HSE run on ferroelectric orthorhombic Hf0.5Zr0.5O2 (space group Pca21) with 6.25% of the anion sites occupied by Se, stress-free, one quasi-random Hf16Zr16O60Se4 cell (remark: not checked against measurements) finished: calculated bandgap (counting any defect levels) = 2.91 eV
HSE06 on r2SCAN+rVV10 geometries run on zinc blende GaN with Ca on 12.5% of the cation sites and Sn on 12.5% of the cation sites, stress-free, one quasi-random Ga36Ca6Sn6N48 cell (remark: this method missed its lab check) finished: calculated bandgap (counting any defect levels) = 1.91 eV
DD-PBE0 on r2SCAN+rVV10 geometries run on anatase TiO2:Ga,V (1 Ga and 1 V at Ti sites, 16-formula-unit cell), lowest arrangement found, stress-free, space group P1 (remark: not checked against measurements) finished: calculated bandgap = 3.29 eV
r2SCAN+rVV10 run on gadolinium-doped Hf0.75Zr0.25O2 in the polar Pca2_1 phase, Gd on 12.5% of cation sites with compensating V_O on 3.12% of O sites, stress-free, one quasi-random Hf21Zr7Gd4O62 cell (remark: not checked against measurements; 4f levels left out) finished: calculated bandgap (counting any defect levels) = 4.24 eV
GGA-PBEsol run on Sc-doped monoclinic HfO2 (P21/c) with Sc on 12.5% of cation sites and charge-compensating vacancies on 3.12% of O sites, clamped to the polar phase's (001) plane at 0% biaxial strain, in its own lowest orientation, one quasi-random Hf28Sc4O62 cell (remark: not checked against measurements) finished: calculated bandgap (counting any defect levels) = 3.59 eV
r²SCAN run on GaInSe3 quintuple layer of α-In2Se3 type (Se-In-Se-Ga-Se from the top), the polar form is the one with its fourfold metal below, in the reversed form with its fourfold metal above, on the polar form's lattice (remark: not checked against measurements) finished: calculated bandgap = 1.45 eV
r²SCAN run on Sr/W co-substituted Hf0.5Zr0.5O2 (monoclinic, P21/c) with cation fractions of 6.25% and 6.25%, respectively, stress-free, one quasi-random Hf14Zr14Sr2W2O64 cell (remark: not checked against measurements) finished: calculated bandgap (counting any defect levels) = 2.84 eV
HSE06 on r2SCAN+rVV10 geometries run on wurtzite Al0.75Sc0.25N with Hf on 2.08% of the cation sites and C on 2.08% of the anion sites, stress-free, one quasi-random Al35Sc12HfCN47 cell (remark: this method missed its lab check) finished: calculated bandgap (counting any defect levels) = 3.92 eV